{"compound": "ordered NbSe1.75Te0.25", "space_group": "P3m1", "system": "neutral vacant selenium site (Va_Se) (site 2 of 7), 36 atoms per supercell, pure elements as reference", "method": "PBE+D3(BJ)", "E_f [eV]": 2.68}